First-principles data

formula	space group	case	theory	calculated energy gap [eV]
V4Co4N	Imm2	-1% uniaxial strain along [010]	GGA-PBEsol	0.00